{"compound": "tetragonal intermetallic Co₂CuAl₃(1 0 1)", "space_group": "P4/mmm", "system": "10.8 Å film", "method": "DFT-HSE06", "remark": "doubtful: the cells may be in different spin or electronic states, so their differences needn't come from the stated change", "work function [eV]": 3.87}
{"compound": "trigonal intermetallic Mg₄Rh₂Ag₃(101̄0)", "space_group": "P3̄m1", "system": "7.7 Å film", "method": "DFT-HSE06", "work function [eV]": 3.80}
{"compound": "tetragonal intermetallic Nb₄VGa₃(1 0 1)", "space_group": "I4/mcm", "system": "11.1 Å film", "method": "r²SCAN+SOC", "work function [eV]": 3.98}
{"compound": "monoclinic titanium molybdenum tantalum carbide (TiMoTaC₃)", "space_group": "C2/m", "system": "(0 1 0) surface plane, 4.6 Å film", "method": "MS-PBEl", "work function [eV]": 3.75}
{"compound": "monoclinic intermetallic Co₃Ag₂Al(1 0 0)", "space_group": "C2/m", "system": "16.2 Å film", "method": "DFT-PBEsol", "remark": "doubtful: the cells may differ in a second way, such as a distortion that only some of them made, so their differences needn't come from the stated change", "work function [eV]": 4.33}
{"compound": "orthorhombic intermetallic RhCu₅(1 0 0)", "space_group": "Cmmm", "system": "7.3 Å film", "method": "DFT-PBEsol", "work function [eV]": 4.88}
{"compound": "monoclinic C3 Hf6 N2 O1(1 0 0)", "space_group": "C2/m", "system": "6.8 Å film", "method": "DFT (LDA)", "work function [eV]": 2.95}
{"compound": "tetragonal intermetallic MnPd₃Ga₂(1 1 0)", "space_group": "P4/mmm", "system": "6.6 Å film", "method": "DFT-HSE06", "work function [eV]": 4.55}